L12 MnPt3 in Pm-3m, (111) surface, 6.7 Å film by DFT-r2SCAN => net spin moment 1.24 μ_B/atom
Cd1 Ni1 O2(11-20) surface in P3m1, No. 156, thickness t = 8.1 Å by DFT (LDA) => net spin moment 0.49 μ_B/atom
CrRu2Si in Fm-3m, (110) surface, 4.1 Å film by DFT-PBEsol (remark: not the ground state) => net spin moment 0.41 μ_B/atom
vanadium dioxide (VO2), film with its surfaces parallel to the (100) planes, approximately 9 Å thick, with S on the outermost O sites by AM05 => net spin moment 0.32 μ_B/atom